Computed values

| crystal | space group | theory | remark | energy of mixing from AlN and GaN in the F-43m structure [meV/atom] |
|---|---|---|---|---|
| AlGa3N4 | P-43m | PET-MAD-S 1.6 (machine-learned potential) | - | -0.437 |
| Al$_3$GaN$_4$ | P$\bar{4}$3m, No. 215 | DFT (LDA) | doubtful: it includes the strain energy of another functional's geometry | 0.248 |